{"formula": "NdIrAuSi3", "sg": "P-6m2", "xc": "MACE-MPA-0 (machine-learned potential)", "lowest optical phonon frequency at Γ (imaginary shown as negative) [1/cm]": -81.85}